A-La₂O₃, (Si(La)–Sr(La)) defect complex, charge 0, atom: O with 1 Si at 1.65 Å, 2 La at 2.62 to 2.63 Å and 1 Sr at 2.90 Å, 1.6 Å from the defect by PBEsol ΔSCF on r²SCAN geometries (remark: such values missed their lab check) => oxygen 1s core-electron binding energy minus its value at the same site in the defect-free lattice 0.88 eV, O 1s core-level binding energy shift relative to the average over O sites in the perfect crystal 1.01 eV
Al₃Ti (No. 139), (Nᵢ–V(Al)) defect complex, vacancy at the 2b Wyckoff position of Al, Strukturbericht D0_22 by PBEsol + defect scattering theory (remark: not checked against measurements) => Tr(Δρ0)/(3c) (c → 0) 15.9 μΩ cm per at.%
short-circuited W(110)/Pca2_1-HfO₂(001)/W(110) heterostructure, 8 cation planes thick, bcc W strained to fit the film, abrupt single-domain model, polarization counted from cubic fluorite, with 1/2 O added for each outermost cation at its top interface, polarized away from the top interface by r²SCAN+rVV10 (remark: not checked against measurements) => P⊥ (E = 0, mid-film structure, vs. cubic fluorite) 57.3 μC cm⁻², dielectric displacement at the film centre 58.1 μC cm⁻², out-of-plane strain at the film centre with respect to bulk constrained to the same in-plane lattice -0.2 %, bulk ⟨Δz⟩ (mean out-of-plane polar cation–anion offset) 0.29 Å
bare monoclinic HfO2(-111), Cl atom (in Cl3Zr; bonded to Zr) of the adsorbed product of the step ZrCl4 → ZrCl3* + Cl*, coverage 0.76 per nm² by HSE06 ΔSCF on r²SCAN+rVV10 geometries (remark: its lab check passed, but had no case like this; the product may have lower forms) => Cl 2p3/2 binding energy (referenced to the vacuum level of the adsorbate-free surface, calibrated to one measured line) 203.96 eV
the reaction Ir(C2H4)2(acac)* → Ir(CH3C(O)CC(CH3)O)(C2H4)2* + H* on Ir(211) precovered with 5.5 H per nm², 1.82 nm² cell, acac: acetylacetonate by harmonic transition-state theory on optB88-vdW//rev-vdW-DF2 (remark: the same calculation in rev-vdW-DF2 missed its lab check on clean surfaces' barriers; may be too fast, as any rise to the separated fragments isn't counted) => decadic logarithm of the forward rate coefficient in s⁻¹ at 200 °C 3.0, decadic logarithm of the forward rate coefficient in s⁻¹ at 300 °C 4.9, decadic logarithm of the forward rate coefficient in s⁻¹ at 400 °C 6.2, log10(reaction probability per collision from the gas) at 300 °C, site blocking by the layer ignored 0.0
elementary step Pt(CH₂CHCH₂)₂* + * → Pt(CH₂CHCH₂)* + CH₂CHCH₂* on Pt(111) by rev-vdW-DF2 (remark: this method missed its lab check) => Ea from the adsorbed reactant 0.52 eV, apparent activation energy relative to the gas-phase reactant -2.74 eV
InAlP₂ (P-4m2) doped with germanium to 3.4×10²⁰ cm⁻³ (3.12% of the indium sites), ordered alloy, periodic dopants in charge state q = 0, undoped lattice parameters from r2SCAN, w/o SOC by LAK on r²SCAN geometries (remark: not checked against measurements) => conduction-band velocity normalised to the undoped value, after correction for supercell folding, at the energy to which one electron per dopant would fill the band 0.99, conduction-band spectral weight after unfolding, at the energy one electron per impurity atom would reach 86 %, fraction of conduction-band weight on germanium at the level one electron per dopant would fill to 5.0 %, wavefunction weight of the undoped conduction band on the replaced atom, at the nominal Fermi level for one electron per impurity atom 1.3 %
polar orthorhombic (Pca21) HfO2 with Gd on 12.5% of the cation sites and compensating vacancies on 3.12% of the O sites, (111) film at +2% biaxial strain, one quasi-random Hf28Gd4O62 cell, uniform polarization reversal with oxygen crossing the cation planes, through Pbcm by r²SCAN+rVV10 (remark: not checked against measurements) => ferroelectric switching barrier 191.1 meV per formula unit, total energy change on polarization reversal with the dopant configuration frozen 24.5 meV per formula unit, Ps along c (ΔP/2) 72.4 μC cm⁻², spontaneous polarisation normal to the film surface, Ps,⊥ 41.0 μC cm⁻²
(101) face of α-cristobalite (SiO₂) bearing 4.9 single silanols (≡Si–OH) per square nanometre, reaction In-O-H* + ZrCl4 → In-O-ZrCl3* + HCl (next cycle's ligand exchange; following O-H* + InMe3 → O-InMe2* + CH4 and then O-InMe2* + H2O → O-InMe(OH)* + CH4 and then O-InMe(OH)* + H2O → O-In(OH)2* + CH4; the grafted In is bonded to one O and one OH of the surface), calculated in a cell of 1.63 square nanometers by rev-vdW-DF2//r²SCAN+rVV10 (remark: not checked against measurements; the starting surface has a lower form) => E(pre-reaction complex) − E(surface) − E(gas-phase reactant) -1.79 eV, overall reaction energy ΔE (isolated reactants → isolated products) -0.42 eV, energy of reaction ΔEr at the most favourable site studied (reactants and products both separated) -0.54 eV, pre-desorption reaction energy E_rxn (vs. separated reactants) -0.69 eV, gaseous product desorption energy 0.28 eV
amorphous indium-gallium oxide (1:2 In:Ga), O atom (bonded to 3 In; 3.66 Å from the defect) at an O vacancy holding one H (charge +1; as H on metal; the missing O was bonded to 1 In and 3 Ga; nearest metals Ga at 1.9 Å, Ga at 1.9 Å, Ga at 2.2 Å, In at 2.3 Å and Ga at 3.4 Å) by DFT-r2SCAN (remark: such values missed their lab check; a learned potential made the glass) => ¹⁷O quadrupole coupling constant (C_Q) 4.42 MHz, quadrupolar asymmetry parameter ηQ 0.65
FE Hf₀.₅Zr₀.₅O₂(111) (Pca2_1) between (111)-oriented platinum plates with no voltage across them, 6 cation planes thick, ordered alloy, fcc Pt strained to fit the film, abrupt single-domain model, polarization counted from cubic fluorite, with Y in place of all the outermost cations and 1/2 O removed for each outermost cation at its top interface, polarized toward the top interface by r²SCAN+rVV10 (remark: not checked against measurements; an electrode reconstructed) => P⊥ (E = 0, mid-film structure, vs. cubic fluorite) 35.8 μC cm⁻², dielectric displacement at the film centre 36.9 μC cm⁻², out-of-plane strain at the film centre with respect to bulk constrained to the same in-plane lattice 0.2 %
a 5-atom Al cluster on bare CoSi2(111), ending in a Si-Co-Si trilayer, lowest form found, unreacted with the surface by RPBE (remark: the same calculation in r2SCAN+rVV10 missed its lab check; the flat form isn't level) => per-atom dissociation energy of the supported cluster into isolated adatoms -0.46 eV, energy required to detach a single atom from the cluster onto the bare surface as an isolated adatom -1.12 eV, E_f/atom, referenced to the bulk metal -0.19 eV, mean adsorption energy per atom relative to free atoms (positive = exothermic) 3.35 eV, binding energy relative to separate adsorbed clusters of 3 and 2 atoms (positive if bound) 0.13 eV
heavily beryllium-doped silicon (Fd-3m, 3.12% of sites substituted, 1.5×10²¹ cm⁻³), non-SOC calculation, ordered array of neutral impurities, host at its undoped r2SCAN lattice constants by HSE06 on r²SCAN geometries (remark: not checked against measurements) => shift of the lowest VBM sublevel (doped − undoped) -0.860 eV, lowest-sublevel spectral weight of the split valence band edge Ev 8 %, Ev(doped) − Ev(undoped) for the second-lowest sublevel of the split edge 0.366 eV, weight of the second-lowest split VBM level in the spectral function 91 %
reaction Ru(EtCp)* + H* → Ru* + EtCpH* on Ru(10-15), EtCpH: 1-ethylcyclopentadiene by harmonic transition-state theory on r²SCAN+rVV10//rev-vdW-DF2 (remark: the same calculation in rev-vdW-DF2 missed its lab check on barriers; an adsorbate's ring lies on the surface, and has nearly left its metal; the saddle is only one stage's, and another may be higher; DFT didn't follow the whole path) => log10 of the forward rate constant in s⁻¹ at 200 °C, per site at unit coverages -7.4, log10 of the forward rate constant in s⁻¹ at 300 °C, per site at unit coverages -3.7, log10 of the forward rate constant in s⁻¹ at 400 °C, per site at unit coverages -1.1
F-covered GaN(0001) having three F atoms for each four uppermost Ga, etch step *GaF + HCl(g) → *GaF-Cl + H (on 1 N), where Cl is shared with Ga (HCl splitting its H-Cl bond), 1.05 nm² cell, Ga site starting with one 1.77 Å bond to F and 1.95, 1.97 and 1.97 Å bonds to N by rev-vdW-DF2//r²SCAN+rVV10 (remark: not checked against measurements; other bonds change too; the polar slab has an unscreened field) => reaction energy from the separated reactants to the product -0.88 eV
wet-etch step in which aqueous F⁻ breaks the Si-Br bond of Si(SiH₃)₃-Br (a model cluster for silicon previously etched with a halogen), associative path, 1 extra explicit water, 1 M etchant by r²SCAN-D4/SMD//B3LYP-D4 (remark: this method missed its lab check; no saddle was found, so a constrained structure stands in for it; in ωB97M-V/SMD it lies below a neighboring minimum, so is no barrier from that side; with so few waters the separated reactants lie too high, so the etchant seems too reactive) => ΔG_TS1 relative to the sum of the isolated reactants (Si–F bond making, T = 25 °C) 17.0 kJ mol⁻¹
gallium vacancy near the interface of an Al₂O₃ layer on the Ga-terminated GaAs(001) surface, depth 0.8 Å into GaAs from interface 1 (top cation-terminated GaAs(001)/Al₂O₃ interface), bonded to 2 As and 2 O by HISS (remark: one site in one model; includes a wider rearrangement of the stack; not converged with the cell's size; the same calculation in HSE06 missed its lab check) => (+1/-1) charge transition level above the VBM of GaAs 0.32 eV
Al₂O₃ on a 4H-SiC(0001) substrate, O atom (bonded to 3 Al at 1.74 to 1.92 Å; 2.2 Å from the defect's centre; 5.0 Å into the amorphous Al2O3 from the interface at the Si face (0001) of 4H-SiC) at an O vacancy (charge +2; 5.3 Å into the amorphous Al2O3 from the interface at the C face (000-1) of 4H-SiC) in a stack by PBEsol ΔSCF on HSE06 geometries (remark: atoms' shifts narrowly missed their lab check; one small model of the interface; includes a wider rearrangement of the stack; not converged with the cell's size) => O 1s core-level shift relative to the same atom in the defect-free structure 0.77 eV, O 1s chemical shift due to initial-state effects, relative to the same atom in the defect-free system 0.82 eV
hydroxylated wz-ZnO(0001) (5.6 μ-OH nm⁻²), F atom (in ClF2; bonded to Cl; accepting an H bond from O) of reacted ClF3 (split into ClF2 (on O and Zn) and F (on Zn)), θ = 0.92 nm⁻² by PBEsol ΔSCF on r²SCAN+rVV10 geometries (remark: its lab check passed, but had no case like this; the slab has an unscreened polarization field; the slab's own field lowers the top's lines by roughly 0.2 eV against the substrate's; other products may be lower; less sure, as electrons probably drifted into a level that the hole pulls down) => F 1s binding energy (referenced to the vacuum level of the adsorbate-free surface, calibrated to one measured line) 688.02 eV
Co at the Mo(110)/TaN(0001) coincidence interface with N-terminated WC-type TaN, Γ = 1/1.05 atoms/nm², 15:14 interface supercell, twisted by 0.4°, TaN lattice strained 1.4% and -0.7% by DFT-PBEsol (remark: the same calculation in r2SCAN missed its lab check; an idealized interface, with no sites tried inside the TaN; the fracture surfaces are metastable) => Rice-Wang change in cleavage work per impurity atom (negative when embrittling), impurity left on the Mo side of the cleaved interface -0.61 eV
Sb2Te3, recoiling Sb atom, tetradymite structure, bonded to 6 Te, 140-atom cell at 0 K, at r2SCAN+rVV10's lattice, kicked about 3° off [0001], 53° from pointing at a bonded neighbour, on a line that passes 2.2 Å from the Te atom 4.8 Å ahead, one trajectory after a recoil of 4.38 eV by r²SCAN molecular dynamics => kinetic energy of the primary knock-on atom at 82.1 fs 0.54 eV, kinetic energy of the primary knock-on atom at 119.6 fs 0.18 eV, kinetic energy of the primary knock-on atom at 172.1 fs 0.22 eV, kinetic energy of the primary knock-on atom at 254.6 fs 0.36 eV, kinetic energy of the primary knock-on atom at 382.1 fs 0.02 eV, kinetic energy of the primary knock-on atom at 577.1 fs 0.04 eV
AlSb (F-43m) with a substitutional germanium concentration of 1.1×10²¹ cm⁻³ (6.25% of the aluminum sublattice), neutral dopants in a periodic supercell, lattice constants fixed at the undoped r2SCAN+rVV10 values, without SOC by TASK on r²SCAN geometries (remark: not checked against measurements) => computed center of gravity of the majority-spin in-gap impurity band relative to the valence-band maximum 1.36 eV, computed energy of the in-gap impurity band bottom in the majority-spin channel with respect to the valence band edge 0.96 eV, computed energy above Ev of the top of the majority-spin impurity band in the band gap 1.47 eV, degree of filling of the spin-majority impurity band in the forbidden gap 93 %, in-gap IB weight on Ge (majority spin, ↑) 21 %, total projected weight on Ge's neighbors of the in-gap impurity states in the majority spin channel 53 %
Hf on Si's site near the interface of pseudomorphic Si0.75Ge0.25 on Si(001), 2.1 Å into the Si0.75Ge0.25 from interface 1, at a site bonded to 4 Si by HISS (remark: one site in one model; shallow levels aren't counted) => lowest-energy charge state over the entire Si₀.₇₅Ge₀.₂₅ bandgap 0.00 e
short-circuited TiN(111)/Al₀.₆₇Sc₀.₃₃N(0001)/TiN(111) capacitor with a wurtzite film and Ti-terminated electrodes, 8 cation planes thick, ordered alloy with zigzag chains of the rarer cation, rock-salt TiN strained to fit the film, abrupt single-domain model, with Pt in place of the metal of the electrode's first plane at its top interface, at the top electrode by LDA on r²SCAN+rVV10 geometries (remark: the same calculation in r2SCAN+rVV10 missed its lab check; the electrode is strained by up to 5.6%; an electrode reconstructed; includes any change in the interface's bonding) => change in electron barrier height on polarisation reversal (pointing away from the electrode minus towards it) -0.56 eV